First-principles data

According to r2SCAN, a (221) slab of Zr₃Si₂ (P4/mbm) has a surface formation energy of 2.09 J/m2.
According to HSE06 with spin-orbit coupling where it matters, at 300 K, GeTe (germanium telluride) (P2₁3) (carriers: holes) has a valence-band DOS effective mass m_d* from HSE06 of 1.55 m₀.
According to r2SCAN, LiGa₂Al₄SnAs₇ (R3m) has a D_calc of 4.24 g/cm3, an E_compound − E_competing phases of 8 meV per atom and a cohesive energy of the solid of 3.53 eV atom⁻¹.
According to r2SCAN, a (113) slab of Sc₄Rh₃Ir (P4/mmm) has a surface formation energy of 2.01 J/m2.
At the r2SCAN level, Ti₂Ta₃Ge₃ (P6₃/mcm) shows a theoretical energy gap of 0.00 eV.
At the r2SCAN level, Tl₂Sb₂O(PO₄)₂ (P2₁) shows a magnetic moment of 0.00 μB/atom.
At the Meep, on r2SCAN with the gap of HSE06 level, CdZn₂Se₂Br₂ (P4̄m2) shows a wire-grid extinction ratio (ER) at λ = 193 nm of 37.3 dB and a wire-grid transmission for the passed polarisation at 193 nm of 24 %.
At the r2SCAN level, Mg6Pd3Sn (Cmmm) shows an electron-phonon resistivity at 300 K of 12.9 μΩ-cm.